Simulation summary

formula  case  method  remark  result
bare Cu(111)  methoxytrimethylsilane adsorbed, 0.88 nm² cell  transition-state theory on rev-vdW-DF2//r2SCAN+rVV10  this method missed its lab check on desorption  log10 k_des (k_des in s⁻¹) for desorption of the intact molecule at 150 °C 12.6
bare W(110) slab  tetrakis(ethylmethylamido)hafnium adsorbed on a full inhibitor layer of acetylacetone (enol) (bound by Hacac → C5H7O2* + ½ H2; 2.7 per nm²), simulation cell cross-section 1.48 nm²  transition-state theory on rev-vdW-DF2//r2SCAN+rVV10  not checked against measurements; with estimated vibrations  log10 k_des (k_des in s⁻¹) for desorption of the intact molecule at 150 °C 12.9
amorphous SiO2 with 4.1 OH per nm²  MoOF4 adsorbed on a full inhibitor layer of (dimethylamino)trimethylsilane (bound by SiMe3(NMe2) + H* → SiC3H9* + C2H7N; 2.8 per nm²), 1.45 nm² cell  transition-state theory on ωB97M-V//r2SCAN+rVV10  not checked against measurements; one patch of a glass that a learned potential made; the slab has a lower form; with estimated vibrations  log10 k_des (k_des in s⁻¹) for desorption of the intact molecule at 250 °C 12.5
Si(110), with one H on each top Si atom  B2H6 adsorbed, 1.25 nm² cell  transition-state theory on HSE06-D3(BJ)//r2SCAN+rVV10  not checked against measurements  log10 k_des (k_des in s⁻¹) for desorption of the intact molecule at 150 °C 12.8
bare Ru(0001)  (cyclopentadienyl)tris(dimethylamido)hafnium adsorbed on a full inhibitor layer of 2,2,6,6-tetramethyl-3,5-heptanedione (enol) (bound by Hthd → C11H19O2* + ½ H2; 1.9 per nm²), 1.57 nm² cell  transition-state theory on optB88-vdW//r2SCAN+rVV10  not checked against measurements; with estimated vibrations  log10 k_des (k_des in s⁻¹) for desorption of the intact molecule at 150 °C 10.0; log10 k_des (k_des in s⁻¹) for desorption of the intact molecule at 250 °C 11.7; log10 k_des (k_des in s⁻¹) for desorption of the intact molecule at 350 °C 12.9
bare TiN(100) slab  tricarbonyl(1,3-cyclohexadiene)ruthenium adsorbed on a full inhibitor layer of pyridine (bound by pyridine → C5H4N* + ½ H2; 4.5 per nm²), less one molecule per cell,, simulation cell cross-section 1.78 nm²  transition-state theory on optB88-vdW//r2SCAN+rVV10  not checked against measurements; with estimated vibrations  log10 k_des (k_des in s⁻¹) for desorption of the intact molecule at 150 °C 11.3; log10 k_des (k_des in s⁻¹) for desorption of the intact molecule at 250 °C 12.6
bare Mo(110) slab  tricarbonyl(cycloheptatriene)molybdenum adsorbed on a full inhibitor layer of butanethiol (bound by BuSH → C4H9S* + ½ H2; 5.9 per nm²), less one molecule per cell,, simulation cell cross-section 1.54 nm²  transition-state theory on rev-vdW-DF2//r2SCAN+rVV10  not checked against measurements; with estimated vibrations  log10 k_des (k_des in s⁻¹) for desorption of the intact molecule at 150 °C 11.9
amorphous Si3N4 surface with 4.3 NH2 nm⁻² and 4.3 NH nm⁻²  tetrakis(dimethylamido)hafnium adsorbed on a full inhibitor layer of CF3COOH (bound by CF3COOH + NH2* → C2O2F3* + NH3; 3.4 per nm²), less one molecule per cell,, simulation cell cross-section 1.16 nm²  transition-state theory on rev-vdW-DF2//r2SCAN+rVV10  not checked against measurements; one patch of a glass that a learned potential made; the slab has a lower form; with estimated vibrations  log10 k_des (k_des in s⁻¹) for desorption of the intact molecule at 150 °C 12.5